Computed values

A 2D sheet of CdPbO2 was studied in DFT-PBEsol, where its ionization potential (IP) equals 3.96 eV.

Within WC, a 2D sheet of Sb2SeTe2 (+1% in-plane biaxial strain) (remark: doubtful) is found to have an ionization potential (IP) of 4.95 eV.

A sheet of Hf2TiSe6 was studied in DFT-PBEsol, where its ionization potential (IP) equals 5.35 eV.

A 2D sheet of tin monoxide was studied in DFT (LDA), where its ionization potential (IP) equals 5.52 eV.

A 2D sheet of zirconium molybdate (uniaxially strained in-plane by +1.6%, normal to a shortest lattice vector) was studied in PBE+U, where its ionization potential (IP) equals 8.77 eV.

A 2D sheet of WMoS4 (uniaxial ε = -1.5% along the shortest lattice translation) was studied in DFT-PBE, where its ionization potential (IP) equals 5.78 eV.

Within WC, a 2D sheet of lead selenite is found to have an ionization potential (IP) of 6.33 eV.

Within DFT-PBEsol, a 2D sheet of Al2SeS (+1% in-plane biaxial strain) (remark: doubtful) is found to have an ionization potential (IP) of 6.03 eV.

A sheet of PbO was studied in DFT-PBE, where its ionization potential (IP) equals 4.51 eV.

A 2D sheet of HfSSe was studied in DFT-PBEsol, where its ionization potential (IP) equals 5.70 eV.

Within DFT-PBEsol, a 2D sheet of Hf2Sn2S3Se5 is found to have an ionization potential (IP) of 5.96 eV.

A 2D sheet of InSb3Se3Te3 (lattice parameters set to BiSb3Se3Te3 values) was studied in DFT-PBEsol (remark: doubtful), where its ionization potential (IP) equals 5.37 eV.